Computed values

Formula  Space group  Case  Functional  Remark  p-projected spin magnetization within the atom's PAW sphere [electrons]
HfZrO4  Pc  Al on Hf's site next to N on O's site, polar orthorhombic phase, Hf and Zr in alternate (001) planes, charge +1, spin 1/2, on the O site with 2 Hf and 1 Zr at a mean 2.11 Å, about C1 symmetry, nucleus: O with 1 N at 1.40 Å, 1 Hf at 2.15 Å and 1 Zr at 2.29 Å, 1.4 Å from the atom with the most spin  HSE06  -  0.070
alpha-Al2O3  R-3c  Y on Al's site next to a vacancy of Al, charge 0, spin 1/2, about C1 symmetry, nucleus: O with 3 Al at 1.77 to 1.83 Å, 2.7 Å from the atom with the most spin  HSE06  a lower, rearranged state exists  0.020